We ran GGA-PBEsol on HfTiN in Cmmm and found that its electronic DOS in a window of about ±0.2 eV centered on the Fermi energy is 0.452 states/eV per atom.